Simulation summary

formula	symmetry	case	functional	remark	result
surface-hydroxylated m-HfO2(-111) (2.3 OH_t and 2.3 OH_br per nm²)	-	surface Hf atom (bonded to 6 O, and to C of the adsorbate; 1.6 Å below the adsorbate-free surface's top heavy atom) beside the adsorbed product of the step O-H* + AlMe3 → O-AlMe2* + CH4, adsorption density 0.76 nm⁻²	HSE06 ΔSCF on r2SCAN+rVV10 geometries	its lab check passed, but had no case like this; the product may have lower forms; less sure for a transition metal in a compound	hafnium 4f7/2 core-electron binding energy shift (ΔCEBE) from the same level in the substrate 0.26 eV
wurtzite AlN	P63mc	Hf on Al's site next to a vacancy of N, charge 0, spin 1, about Cs symmetry, nucleus: Al with 4 N at 1.89 to 1.93 Å, 4.82 Å from the atom with the most spin	HSE	the isotropic part lacks core polarization	principal ²⁷Al hyperfine coupling of smallest magnitude 5.51 MHz; intermediate-magnitude principal value of the ²⁷Al hyperfine tensor 5.60 MHz; largest-magnitude principal value of the ²⁷Al hyperfine tensor 7.37 MHz
Si on Ga's site with added H near the interface of Si3N4 on the polar faces of GaN	-	5.9 Å deep in GaN, interface 1, Ga-face (0001) GaN/Si3N4	HSE	one site in one model; the passivant doesn't stay bonded at the defect	total spin magnetization in charge state +2 0.00 μ_B
SiH2CH3 adsorbed on Ni-terminated δ-Ni2Si(100) (axes b < a < c) precovered with 13.4 Si per nm²	-	1.05 nm² cell	rev-vdW-DF2	the surface itself rearranges	net charge of the adsorbed species by Bader analysis 0.15 e; work-function difference between the surface with and without the adsorbate -0.34 eV; highest harmonic vibrational frequency of the adsorbate 3016 cm⁻¹